Relaxed structures from a DFT study of N on O's site near the interface of Al2O3 on Al0.25Ga0.75N(0001)

They can include metastable forms and reference structures, such as a clean host or a free molecule. Learned potentials proposed many of the starting structures, and made any amorphous part.

A periodic cell (Al142Ga112H8N151O157, charge -1), relaxed in HSE06:
570
Lattice="11.037 11.47 0 -11.92 11.47 0 -0.3357 -0.4538 23.5157" pbc="T T T"
N -8.431 12.357 0.018
N 3.045 12.358 0.018
N -6.346 14.65 0.047
N 5.131 14.652 0.047
N 2.527 4 0.118
N -0.532 4.796 0.116
N -3.639 5.497 0.073
N 0.797 10.094 0.067
N 2.086 15.47 0.122
N -0.972 16.266 0.116
N -4.08 16.966 0.073
N 0.359 21.562 0.066
N 0.354 1.684 0.204
N 4.707 6.291 0.207
N -4.56 8.596 0.191
N 6.917 8.595 0.19
N -0.088 13.154 0.206
N -3.198 13.87 0.158
N 8.278 13.871 0.157
N 4.267 17.762 0.209
N 1.73 7.083 0.282
N -1.442 7.846 0.33
N -7.532 9.331 0.259
N 3.943 9.331 0.252
N -2.367 10.925 0.331
N 9.112 10.924 0.328
N -5.388 11.635 0.324
N 6.089 11.636 0.321
N 1.292 18.553 0.286
N -1.882 19.316 0.329
Al -6.75 12.931 0.731
Al 4.727 12.931 0.729
Ga -9.74 13.651 0.723
Ga 1.738 13.651 0.727
Ga -4.575 15.191 0.689
Ga 6.903 15.19 0.69
Ga -1.006 3.007 0.753
Ga 1.218 5.255 0.803
Ga -1.911 6.001 0.81
Ga -4.943 6.766 0.783
Al 3.483 7.576 0.846
Ga -8.915 10.626 0.761
Ga 2.563 10.626 0.759
Ga -0.526 11.342 0.811
Ga -1.447 14.479 0.754
Ga -7.604 15.935 0.767
Ga 3.875 15.936 0.77
Ga 0.777 16.726 0.806
Ga -2.351 17.472 0.808
Ga -5.385 18.235 0.78
Ga -0.967 22.811 0.808
Ga 0.352 8.355 0.854
Ga -2.815 9.096 0.902
Ga 8.663 9.096 0.897
Al -5.816 9.838 0.867
Al 5.66 9.838 0.861
Al -3.641 12.191 0.885
Al 7.838 12.19 0.881
Al 3.042 19.046 0.851
Ga -0.089 19.824 0.854
N -0.971 2.97 2.707
N 4.307 4.49 2.725
N -4.963 6.8 2.739
N 6.515 6.799 2.734
N 3.39 7.562 2.731
N 5.652 9.893 2.746
N -8.934 10.669 2.722
N 2.543 10.671 2.72
N -6.756 12.864 2.675
N 4.721 12.866 2.673
N -9.774 13.639 2.7
N 1.704 13.641 2.703
N -1.411 14.441 2.708
N -4.529 15.196 2.688
N 6.948 15.197 2.69
N 3.866 15.962 2.73
N 2.95 19.032 2.737
N 1.231 5.303 2.756
N -1.874 6.014 2.765
N 0.385 8.309 2.795
N -2.761 9.092 2.818
N 8.718 9.092 2.813
N -5.825 9.892 2.752
N -0.538 11.373 2.753
N 10.942 11.371 2.75
N -3.686 12.154 2.763
N 7.793 12.154 2.759
N 0.791 16.773 2.76
N -2.314 17.484 2.762
N -0.054 19.778 2.795
Ga 2.542 3.976 3.343
Ga 4.745 6.284 3.348
Ga -7.618 9.367 3.35
Ga 3.859 9.367 3.344
Al -5.425 11.655 3.341
Al 6.054 11.654 3.336
Al -8.485 12.402 3.337
Al 2.994 12.402 3.337
Ga -6.289 14.665 3.319
Ga 5.189 14.664 3.321
Ga 2.1 15.447 3.347
Ga 0.358 1.698 3.354
Ga -0.536 4.747 3.381
Ga -3.655 5.503 3.359
Al 1.675 7.045 3.373
Ga -1.417 7.807 3.383
Ga -4.533 8.579 3.408
Ga 6.946 8.579 3.401
Ga 0.802 10.117 3.398
Ga -2.322 10.891 3.395
Ga 9.156 10.89 3.391
Ga -0.084 13.17 3.357
Ga -3.192 13.948 3.355
Ga 8.286 13.946 3.354
Ga -0.978 16.218 3.382
Ga -4.095 16.974 3.356
Ga 4.304 17.754 3.355
Al 1.233 18.515 3.377
Ga -1.859 19.277 3.381
Ga 0.36 21.587 3.399
N -5.405 11.648 5.241
N 6.074 11.65 5.235
N 0.305 1.72 5.311
N -2.703 2.475 5.312
N 2.536 3.974 5.294
N -0.559 4.705 5.339
N -3.675 5.543 5.312
N -6.691 6.314 5.312
N 4.786 6.313 5.302
N 1.657 7.034 5.27
N -1.451 7.837 5.333
N 6.982 8.562 5.348
N -7.646 9.386 5.3
N 3.83 9.387 5.291
N -10.66 10.127 5.344
N 0.818 10.127 5.343
N -2.312 10.839 5.347
N 9.167 10.839 5.341
N -8.522 12.366 5.254
N 2.956 12.367 5.254
N -0.135 13.192 5.314
N -3.143 13.946 5.312
N -6.282 14.683 5.275
N 5.196 14.684 5.279
N 2.096 15.446 5.299
N -0.998 16.176 5.34
N -4.115 17.013 5.307
N 1.217 18.505 5.275
N -1.89 19.307 5.328
N -4.497 8.561 5.358
Ga 2.089 2.191 5.945
Al -0.981 2.956 5.946
Ga -4.07 3.731 5.918
Ga 4.313 4.506 5.887
Ga 1.217 5.252 5.948
Ga -1.881 6.025 5.921
Al -4.955 6.805 5.912
Al 6.522 6.805 5.905
Ga -8.057 7.581 5.917
Ga 3.423 7.582 5.911
Ga 0.342 8.326 5.936
Al -2.75 9.085 5.932
Al 8.729 9.085 5.926
Ga -5.853 9.869 5.914
Ga 5.624 9.868 5.907
Al -8.935 10.632 5.925
Al 2.545 10.631 5.923
Ga 7.838 12.148 5.925
Ga -3.64 12.152 5.926
Ga -6.751 12.9 5.901
Ga 4.728 12.897 5.9
Ga 1.649 13.662 5.948
Al -1.423 14.428 5.948
Ga -4.512 15.204 5.917
Ga 3.872 15.975 5.893
Ga -2.323 17.497 5.921
Ga -0.102 19.797 5.939
Ga -0.098 -0.082 5.965
Ga -0.537 11.389 5.964
Ga 0.774 16.723 5.952
N 4.262 4.492 7.822
N -4.951 6.806 7.799
N 6.524 6.806 7.784
N -2.732 9.099 7.827
N 8.752 9.099 7.815
N 5.574 9.879 7.844
N -8.918 10.606 7.825
N 2.56 10.608 7.822
N 4.713 12.915 7.849
N 3.823 15.965 7.834
N -0.065 -0.053 7.921
N 2.051 2.225 7.92
N -0.985 2.903 7.856
N -4.047 3.699 7.87
N 1.245 5.224 7.92
N -1.867 6.011 7.861
N -8.051 7.621 7.869
N 3.424 7.624 7.856
N 0.341 8.316 7.882
N -5.899 9.876 7.86
N -0.505 11.42 7.921
N -3.641 12.176 7.883
N 7.839 12.173 7.881
N -6.766 12.916 7.851
N 1.611 13.698 7.924
N -1.428 14.375 7.858
N -4.489 15.169 7.865
N 0.805 16.696 7.926
N -2.306 17.484 7.857
N -0.099 19.785 7.885
Ga -6.727 6.297 8.417
Ga 4.751 6.299 8.415
Ga -4.523 8.619 8.44
Ga 6.954 8.618 8.432
Ga -6.3 14.71 8.44
Ga 5.18 14.702 8.442
Al 0.324 1.686 8.545
Al -2.735 2.445 8.459
Al 2.567 3.968 8.476
Ga -0.577 4.716 8.501
Ga -3.643 5.521 8.469
Ga 1.677 7.053 8.504
Ga -1.425 7.793 8.504
Al -7.628 9.378 8.469
Al 3.853 9.376 8.466
Ga -10.677 10.094 8.539
Ga 0.805 10.094 8.536
Ga -2.29 10.887 8.501
Ga 9.187 10.878 8.508
Ga -5.425 11.664 8.501
Ga 6.054 11.655 8.499
Ga -8.53 12.392 8.509
Ga 2.95 12.39 8.511
Al -0.118 13.161 8.546
Al -3.179 13.921 8.463
Al 2.125 15.44 8.482
Ga -1.022 16.191 8.508
Ga -4.088 16.999 8.468
Ga 1.23 18.524 8.509
Ga -1.872 19.265 8.508
N -2.706 2.47 10.341
N -6.715 6.277 10.337
N 4.74 6.269 10.318
N 6.933 8.72 10.338
N -3.149 13.937 10.345
N 2.64 3.972 10.383
N -3.674 5.536 10.418
N -4.547 8.699 10.374
N -7.629 9.412 10.365
N 3.847 9.412 10.357
N -2.269 10.882 10.446
N -6.325 14.742 10.375
N 5.157 14.738 10.378
N 2.206 15.45 10.392
N -4.111 17.002 10.396
N 0.298 1.678 10.496
N -0.612 4.696 10.468
N 1.682 7.026 10.469
N -1.424 7.759 10.45
N -10.633 10.042 10.503
N 0.844 10.043 10.5
N 9.21 10.878 10.454
N -5.465 11.675 10.459
N 6.017 11.678 10.453
N -8.557 12.359 10.477
N 2.921 12.362 10.479
N -0.144 13.152 10.499
N -1.047 16.168 10.473
N 1.247 18.499 10.481
N -1.866 19.233 10.451
Ga -4.078 3.712 10.917
Ga 1.229 5.199 10.88
Ga -4.521 15.199 10.914
Ga 0.784 16.671 10.891
Al -1.024 2.93 11.04
Al 4.369 4.566 10.989
Ga -4.98 6.867 10.96
Ga 6.48 6.859 11.021
Ga -7.99 7.597 10.972
Ga 3.494 7.593 10.979
Ga -2.736 9.107 10.999
Ga 8.717 9.096 11.015
Al -5.892 9.91 10.989
Al 5.593 9.9 10.992
Ga -6.799 12.986 11.023
Ga 4.682 12.974 11.026
Al -1.47 14.407 11.047
Al 3.937 16.029 10.989
Ga 2.079 2.227 11.064
Ga 0.338 8.251 11.142
Al -8.931 10.6 11.109
Al 2.552 10.596 11.109
Ga -3.645 12.159 11.059
Ga 7.834 12.152 11.053
Ga 1.639 13.699 11.07
Ga -0.115 19.724 11.149
Ga -1.943 6.009 11.169
Ga -11.989 11.276 11.194
Ga -0.506 11.283 11.182
Ga -2.4 17.485 11.172
H -3.618 12.162 12.598
H 7.87 12.201 12.594
O 1.131 4.98 12.704
O -4.879 7.351 12.725
O -6.155 9.912 12.729
O 5.28 10.003 12.718
O -4.59 14.841 12.745
O 0.716 16.466 12.722
N 6.505 7.3 12.757
O -7.598 7.479 12.773
O 3.762 7.533 12.796
O -2.412 8.956 12.821
O -7.171 13.475 12.842
O 4.294 13.483 12.85
O 6.893 14.834 12.752
O -7.234 16.212 12.762
O 4.295 16.226 12.755
O -2.844 20.426 12.835
O -1.072 2.975 12.867
O -8.892 10.782 12.903
O 2.553 10.805 12.901
O -1.519 14.457 12.874
O 1.883 2.421 12.991
O -2.475 6.112 13.006
O 0.23 7.867 13.042
O -0.259 10.724 12.991
O 1.434 13.907 12.994
O -2.859 17.594 13.008
O -0.192 19.348 13.049
O -0.687 22.19 13
Al -3.836 19.113 13.505
Al -3.32 7.645 13.557
Al 5.252 14.844 13.631
Al -6.234 14.857 13.627
Al -2.717 2.849 13.748
Al 0.518 3.556 13.663
Al -6.156 8.301 13.693
Al 5.312 8.357 13.657
Al 0.063 15.045 13.673
Al 4.031 6.093 13.778
Al 0.856 6.366 13.773
Al -7.322 10.748 13.841
Al 4.129 10.796 13.848
Al -3.174 14.345 13.762
Al 3.558 17.511 13.798
Al 0.399 17.847 13.787
Al -0.903 9.183 13.943
Al -8.583 13.613 13.977
Al 2.881 13.63 13.986
Al -1.368 20.633 13.962
Al -10.342 11.134 14.189
Al 1.134 11.135 14.177
O -0.355 5.365 14.601
O 2.417 6.133 14.629
O -3.211 12.761 14.62
O 8.266 12.756 14.629
O -0.789 16.828 14.612
O 1.976 17.64 14.652
Al -2.131 5.708 14.791
O -4.507 8.565 14.754
O 6.949 8.608 14.807
O -6.353 11.869 14.819
O 5.124 11.891 14.839
O 3.715 14.991 14.85
Al -2.575 17.209 14.783
O -6.367 6.782 14.914
O -7.231 9.311 14.868
O 4.231 9.348 14.855
O -7.741 14.94 14.861
O -2.451 3.963 15.045
O 5.012 6.788 15.031
O -1.883 7.605 14.986
O -8.791 12.129 14.983
O 2.693 12.134 14.978
O -2.278 19.081 15.01
O 0.459 0.795 15.077
O 0.746 9.633 15.119
O -1.993 10.197 15.113
O 9.491 10.198 15.134
O 0.019 12.259 15.074
O -5.193 14.391 15.075
O 6.261 14.387 15.091
O -2.883 15.455 15.056
O 0.323 21.111 15.137
Al -1.739 11.919 15.254
Al 9.741 11.916 15.266
O 0.846 3.35 15.398
Al -4.857 12.566 15.431
O 0.402 14.816 15.405
O -3.944 5.86 15.543
Al 6.626 12.561 15.453
O -4.389 17.345 15.564
Al -3.462 9.546 15.835
Al 8.016 9.553 15.861
Al -4.961 7.244 16.006
Al 6.492 7.259 15.99
Al -3.964 4.144 16.181
Al -4.405 15.63 16.185
Al -0.09 4.753 16.328
Al -0.561 16.214 16.338
Al 2.404 6.343 16.389
O -4.191 11.015 16.405
O 7.303 11.038 16.429
Al -7.387 12.224 16.353
Al 4.101 12.222 16.366
Al 1.927 17.811 16.423
Al 4.052 9.029 16.536
Al 0.561 1.933 16.56
Al -7.442 9.029 16.556
Al 0.115 13.399 16.559
Al -7.555 15.318 16.59
Al 3.925 15.322 16.591
O -8.951 8.093 16.741
O 2.539 8.097 16.726
O -1.156 1.294 16.784
O -1.708 5.696 16.821
Al 1.003 9.085 16.765
O -1.601 12.758 16.777
O -2.156 17.173 16.846
Al 0.562 20.578 16.783
O 0.785 6.145 16.862
Al -1.831 7.474 16.904
O 0.323 17.591 16.894
Al -2.263 18.956 16.904
O -3.484 8.182 16.98
O -5.752 12.81 17.032
O -3.899 19.67 17.011
O 5.727 12.818 17.057
O -8.094 13.723 17.147
O 3.382 13.729 17.136
O -6.16 7.947 17.224
O -5.98 15.869 17.237
O 5.5 15.885 17.235
O 3.278 5.097 17.296
O 5.339 7.994 17.251
O -0.663 8.768 17.302
O -7.512 10.66 17.301
O 3.965 10.658 17.306
O 2.845 16.578 17.294
O -1.088 20.239 17.325
O -0.188 3.422 17.558
O -0.643 14.881 17.561
O -2.972 3.71 17.667
O -3.417 15.18 17.673
Al -4.746 11.757 17.925
Al 6.737 11.767 17.948
Al -1.853 2.391 17.958
O -10.404 12.799 18.008
O 1.076 12.799 18.003
Al -2.301 13.859 17.953
O -9.895 9.807 18.371
O 1.566 9.795 18.359
Al -2.389 5.249 18.558
O -3.424 12.574 18.648
Al -2.833 16.726 18.564
O 8.059 12.588 18.666
Al -8.649 13.703 18.821
Al 2.818 13.701 18.81
O -1.752 7.112 18.866
Al -6.408 7.585 18.945
O -2.184 18.597 18.895
Al 5.068 7.593 18.95
Al -1.192 9.212 18.97
Al -6.028 16.019 19.049
Al -1.641 20.668 18.989
O -5.569 10.709 19.088
O 5.91 10.712 19.1
Al -10.395 11.384 19.105
Al 1.086 11.379 19.097
Al 5.45 16.017 19.053
O 2.112 3.591 19.229
Al 2.929 5.224 19.234
O -2.788 10.017 19.226
O 8.69 10.028 19.242
Al -7.39 10.57 19.213
Al 4.089 10.568 19.212
O -0.63 10.926 19.179
O 1.665 15.063 19.22
Al 2.49 16.69 19.244
O -1.069 22.389 19.19
Al 0.285 3.367 19.339
O 4.652 5.926 19.302
O -7.729 8.733 19.271
O 3.739 8.733 19.291
Al -0.164 14.836 19.34
O 4.212 17.393 19.308
O 1.681 6.563 19.368
O 1.251 18.036 19.372
O -0.909 2.064 19.485
O -0.834 4.843 19.508
Al 1.943 8.366 19.53
O -8.516 11.995 19.479
O 2.956 11.992 19.473
O -1.362 13.534 19.485
O -7.129 14.667 19.539
O 4.343 14.668 19.533
O -1.274 16.314 19.514
Al 1.51 19.839 19.534
O -3.948 5.118 19.578
Al -2.07 11.864 19.567
Al 9.414 11.863 19.572
O -4.391 16.592 19.581
Al -0.184 6.576 19.699
Al -4.367 9.607 19.729
Al 7.111 9.603 19.729
Al -0.618 18.047 19.704
O -4.986 8.018 19.814
O 6.489 8.016 19.827
O 0.114 8.431 19.961
O -0.312 19.905 19.973
O -10.333 11.123 21.024
O 1.14 11.121 21.019
O 0.544 3.531 21.224
O 3.044 5.041 21.174
O -7.491 10.531 21.196
O 3.981 10.534 21.198
O -5.21 13.472 21.231
O 6.267 13.475 21.229
O 0.104 14.995 21.224
O 2.604 16.505 21.178
O -2.633 11.998 21.294
O 8.85 12.003 21.299
O -9.424 8.589 21.354
O 2.039 8.587 21.352
O -8.516 13.672 21.432
O 2.961 13.671 21.431
Al -6.698 14.329 21.418
Al 4.777 14.327 21.418
O 5.347 16.15 21.428
O -6.131 16.151 21.431
O -2.55 3.766 21.481
Al -3.894 5.044 21.516
O -0.671 6.289 21.462
O -4.247 9.675 21.5
O 7.23 9.676 21.503
Al -8.735 11.844 21.549
Al 2.737 11.843 21.548
O -2.991 15.236 21.482
Al -4.335 16.515 21.516
O -1.102 17.759 21.469
O -3.468 6.842 21.611
O -6.657 7.557 21.606
O 4.817 7.557 21.609
O -1.461 9.197 21.633
Al 0.47 9.518 21.631
O -3.907 18.311 21.615
O -1.901 20.665 21.629
Al 0.034 20.986 21.629
Al 2.239 3.557 21.746
Al -0.892 4.465 21.711
Al -1.332 15.936 21.71
Al -4.859 7.993 21.76
Al 6.619 7.993 21.76
Al -3.594 13.509 21.777
Al 7.884 13.508 21.776
Al 1.796 15.024 21.753
Al 4.464 5.812 21.855
Al -7.806 8.924 21.908
Al 3.664 8.922 21.898
Al 4.024 17.282 21.856
Al -1.858 7.46 22.019
Al -2.736 10.395 22.027
Al 8.743 10.394 22.022
Al -2.296 18.928 22.016
H 0.01 1.209 22.7
H -0.43 12.679 22.703
H 1.364 6.654 22.779
H -5.695 11.161 22.816
H 5.781 11.161 22.812
H 0.925 18.123 22.782
